Calculated properties

[r2SCAN] bixbyite In2O3 in Ia-3, N on O's site next to Si on In's site, charge +3, C1 symmetry: length of the defect's N-O bond = 1.370 angstrom, average Si–O bond length over 2 bonds to the defect Si = 1.731 angstrom, total magnetic moment (spin contribution) = 1 μ_B
[HSE06 at r2SCAN's lattice] monoclinic hafnium(IV) oxide in P21/c, Ti substitutional on Hf adjacent to the N interstitial, q = -1, 3-coordinate O site, point group C1 (remark: the structure may be metastable in r2SCAN): length of the defect's N-O bond = 1.433 angstrom
[r2SCAN] zincite (zinc monoxide), N interstitial, Cs geometry, charge q = +1: length of the defect's N-O bond = 1.259 angstrom, total magnetic moment (spin contribution) = 2 μ_B
[HSE06 at r2SCAN's lattice] HfZrO4 in Pc, interstitial N, polar orthorhombic phase, Hf and Zr in alternate (001) planes, charge +1, C1 symmetry: length of the shortest N–O bond at the defect center = 1.391 angstrom
[PBEsol at r2SCAN's lattice] α-quartz silicon(IV) oxide, Hf substitutional on Si adjacent to a N substitutional on O, C1-symmetric defect with net charge +2: length of the defect's N-O bond = 1.322 angstrom